Formula & Space group & Case & Functional & Remark & Defect formation energy [eV] \\
\hline
Sn$_3$TaSe$_8$ & P$\bar{3}$m1, trigonal & point defect Se$_{Sn}^{×}$ (site 2 of 2), 36-site supercell, all Δμ = 0 relative to the elemental phases & r2SCAN+D3(BJ) & - & 1.87 \\
Ga$_3$InNAs$_3$ & Pm, monoclinic & point defect Va$_{In}^{×}$, 32-site supercell, all Δμ = 0 relative to the elemental phases & r2SCAN meta-GGA & - & 2.65 \\
Ni$_4$MgCa$_2$Sb$_3$ & P$\bar{4}$m2, tetragonal & point defect Ni$_{Sb}^{×}$ (4-fold site), 30-site supercell, all Δμ = 0 relative to the elemental phases & r2SCAN+rVV10 & doubtful: it includes the strain energy of another functional's geometry & 2.79 \\
FrRb2Au3 & P4/mmm & neutral Fr vacancy, 24-atom cell, from the pure elements & PET-MAD-S 1.6 (machine-learned potential) & - & 1.70 \\
Ni$_3$RuY$_2$P$_4$ & P$\bar{4}$m2, tetragonal & point defect Va$_{P}^{×}$ (site 1 of 3), 30-site supercell, all Δμ = 0 relative to the elemental phases & r2SCAN+rVV10 & doubtful: it includes the strain energy of another functional's geometry & 0.89 \\
Ag$_5$Pt$_3$ & P4/mmm, tetragonal & point defect Va$_{Ag}^{×}$ (site 1 of 3), 32-atom simulation cell, Pt-rich chemical potentials & DFT-LDA & doubtful: it includes the strain energy of another functional's geometry & 1.40 \\
CaAu6Ge2 & P4/mmm & neutral Au vacancy (14-fold site), 36-atom cell, from the pure elements & r2SCAN+rVV10 & - & 0.65 \\
ordered ZnS$_{0.25}$Se$_{0.75}$ & P3m1, trigonal & point defect Va$_{Se}^{×}$ (site 2 of 3), 32-site supercell, all Δμ = 0 relative to the elemental phases & DFT (PBEsol) & - & 3.50 \\
InSc$_2$YN$_4$ & C2/m, monoclinic & point defect Va$_{N}^{×}$ (next to 1 In, 3 Sc and 2 Y), 32-site supercell, all Δμ = 0 relative to the elemental phases & r2SCAN+D3(BJ) & - & 3.49 \\
Zr2VCo3 & R-3m & neutral Zr vacancy, 24-atom cell, from the pure elements & MS-PBEl & doubtful: it includes the strain energy of another functional's geometry & 2.10 \\
Zn$_2$HgCdSe$_4$ & P$\bar{4}$2m, tetragonal & point defect Cd$_{i}^{×}$, 32-site supercell, all Δμ = 0 relative to the elemental phases & HSE06 hybrid DFT & doubtful: it includes the strain energy of another functional's geometry & 2.12 \\
RuPt2CuAl2 & P-4m2 & neutral Ru vacancy, 24-atom cell, from the pure elements & HSE06 hybrid DFT & doubtful: it includes the strain energy of another functional's geometry & 0.03 \\
Zn$_2$HgSeTe$_2$ & P1, triclinic & point defect Hg$_{i}^{×}$, 24-site supercell, all Δμ = 0 relative to the elemental phases & DFT-LDA & - & 1.80 \\
frankdicksonite (BaF$_2$) & - & point defect H$_{i}^{×}$, 24-atom simulation cell, Ba-rich chemical potentials & DFT-LDA & - & 2.04 \\
Ga$_{40}$Mo$_8$Ge & R$\bar{3}$, rhombohedral & point defect B$_{i}^{×}$, 49-site supercell, all Δμ = 0 relative to the elemental phases & DFT (PBEsol) & - & 0.81 \\
Al$_8$Ir$_2$Mo & Immm, orthorhombic & point defect Al$_{Ir}^{×}$, 44-site supercell, all Δμ = 0 relative to the elemental phases & HSE06 hybrid DFT & doubtful: it includes the strain energy of another functional's geometry & 4.83 \\
Cu$_3$Pd & P6$_3$/mmc, hexagonal & point defect N$_{i}^{×}$, 24-atom simulation cell, Pd-rich chemical potentials & DFT (PBEsol) & doubtful & 1.37 \\
ordered In$_{0.4}$Al$_{0.6}$N & R3m, rhombohedral & point defect Va$_{Al}^{×}$ (site 2 of 3), 40-site supercell, all Δμ = 0 relative to the elemental phases & HSE06 hybrid DFT & doubtful: it includes the strain energy of another functional's geometry & 9.55 \\
CaSb$_2$F$_{12}$ & - & point defect Va$_{F}^{×}$ (site 1 of 6) in a sheet, 30-site supercell, all Δμ = 0 relative to the elemental phases & HSE06 hybrid DFT & doubtful: it includes the strain energy of another functional's geometry & 3.83 \\
Rh$_5$VSc$_2$B$_2$ & P4/mbm, tetragonal & neutral antisite vanadium on the rhodium sublattice (14-fold site), 40-site supercell, all Δμ = 0 relative to the elemental phases & r2SCAN meta-GGA & doubtful & 1.06 \\
CuZrSc$_4$ & P4/mmm, tetragonal & point defect O$_{i}^{×}$, 24-site supercell, all Δμ = 0 relative to the elemental phases & SevenNet-l3i5 (machine-learned potential) & - & -5.41 \\
NiHf$_6$Se$_2$ & P31m, trigonal & point defect H$_{i}^{×}$, 27-site supercell, all Δμ = 0 relative to the elemental phases & TM & doubtful: it includes the strain energy of another functional's geometry & -0.33 \\
Zn$_3$Cd$_4$S$_4$Se$_3$ & R3m, rhombohedral & point defect Va$_{Zn}^{×}$ (next to 4 S), 42-site supercell, all Δμ = 0 relative to the elemental phases & r2SCAN meta-GGA & - & 4.37 \\
Ni$_3$PdPt$_2$Fe$_2$ & P4mm, tetragonal & point defect Ni$_{Fe}^{×}$ (next to 4 Ni, 4 Pd and 4 Pt), 32-site supercell, all Δμ = 0 relative to the elemental phases & PET-OMat-S (machine-learned potential) & - & 0.33 \\